titanium orthosilicate [Cmmm, orthorhombic] (P = 15 GPa) was studied in GGA-PBEsol, where its lowest optical phonon frequency at Γ (imaginary shown as negative) equals 119.6 cm-1, its lattice thermal conductivity (κxx + κyy + κzz)/3 at 300 K equals 38.41 W m-1 K-1 and its κl,avg (300 K, no isotope scattering) equals 38.88 W m-1 K-1.

Within GGA-PBEsol, ordered Sr0.5Ca0.5CdSn [P3m1, trigonal] is found to have a density of 6.098 g/cm³, an average distance from each atom to its closest neighbor of 3.008 Å, a unit-cell edge length a of 4.875 Å, a c-axis lattice parameter of 7.806 Å and an average distance from the Cd site to the atoms in its nearest-neighbour shell of 3.002 Å.

AlLa2 [P4/mmm, tetragonal] was studied in MACE-MPA-0 (machine-learned potential), where its cell volume per atom equals 31 Å3/atom.

Within r²SCAN, ordered Sn0.25Si0.75 [Pmmn, orthorhombic] (remark: without LO-TO splitting) is found to have an ω_max(Γ) of 497 cm-1.